Simulation summary

rhombohedral Ti2O3(01-12) on a hexagonal AlN(11-20) substrate by r²SCAN+rVV10 → shortest interfacial contact distance 1.80 Å, interfacial dipole -0.433 eV
cubic NaCl(100) on a cubic Si(111) substrate, lattice match 4 by r²SCAN+rVV10 → shortest interfacial contact distance 2.30 Å